When scandium indium oxide (ScInO₃) (P6₃/mmc) is calculated with PBE, the lattice constant a is 3.460 Å and the lattice constant c is 12.71 Å.
We ran PBE on Ruddlesden–Popper Sr3Ti2O7 (I4/mmm) and found that its lattice constant a is 3.938 Å and its lattice constant c is 20.50 Å. In the lab, it shows a = 3.9 Å (Ruddlesden-Popper n=2).
When 2H-carborundum (P6₃mc) is calculated with PBEsol, the lattice constant a is 3.081 Å, the lattice constant c is 5.057 Å, the density is 3.202 g/cm³, the mean distance to the nearest neighbour is 1.887 Å and the shortest distance between two atoms other than H is 1.887 Å. As measured, it has a = 3.082, c = 5.039 Å (α, hexagonal) and a density of 3.18 g/cm³ (α (2H), single crystal, whiskers).
We ran PBEsol on a Pd dopant on a Pt site in Ru-Pt compound RuPt (P4/mmm) (6.25% Pd doping, -1.6% biaxial strain in the (001) plane) and found that its lattice constant a is 2.656 Å.
When the Zr-Co-Ni-In compound Zr₂CoNiIn (Cmmm) is calculated with PBEsol, the lattice constant a is 10.07 Å, the lattice constant b is 10.16 Å, the lattice constant c is 3.239 Å, the density is 8.315 g/cm³, the mean distance to the nearest neighbour is 2.626 Å and the mean distance from Ni to its 9 nearest neighbours is 2.704 Å.
When a Cl dopant on an O site (site 6 of 9) in rhombohedral C3S (R3m) (substitution level 1/15) is calculated with PBEsol, the lattice constant a is 7.166 Å, the lattice constant c is 25.94 Å, the mean distance from the doped site to its nearest neighbour is 2.575 Å and the change in volume per atom is 5.611 %.
When Na₃Cl₂Br (P6̄m2) is calculated with PBE, the lattice constant a is 4.012 Å and the lattice constant c is 10.65 Å.
When a Cu dopant on a Zn site in ordered Mg₀.₆Zn₀.₄O (C2/m) (substitution level 1/6) is calculated with LDA, the lattice constant a is 9.826 Å, the lattice constant b is 2.964 Å, the lattice constant c is 7.235 Å, the mean distance from the doped site to its 6 nearest neighbours is 2.106 Å and the change in volume per atom is -0.281 %.
When HfSnZr2S8 (P2/m) is calculated with PBE+D3(BJ), the lattice constant a is 5.774 Å, the lattice constant b is 3.645 Å, the lattice constant c is 6.297 Å, the density is 4.612 g/cm³, the mean distance to the nearest neighbour is 2.553 Å and the mean distance from Hf to its 6 nearest neighbours is 2.543 Å.
When a P dopant on a Se site (site 1 of 2) in Ti₂SSe₂Te (P3̄m1) (dopant: P, 8.33%) is calculated with PBE+D3(BJ), the lattice constant a is 3.431 Å, the lattice constant c is 25.17 Å, the mean distance from the doped site to its 3 nearest neighbours is 2.382 Å and the change in volume per atom is -0.532 %.
When a nanosheet of CrCoS₂Br₂ is calculated with PBEsol, the lattice constant a is 3.411 Å, the lattice constant b is 4.510 Å and the height between the outermost atoms is 5.492 Å.
When Ni substituting for Co (site 2 of 2) in TaWCo6 (P-6m2) (under +0.75% of biaxial strain in the (0001) plane, 8.33% Ni) is calculated with LDA, the lattice constant a is 5.070 Å, the lattice constant c is 4.022 Å, the mean distance from the doped site to its 12 nearest neighbours is 2.508 Å and the change in volume per atom is 0.163 %.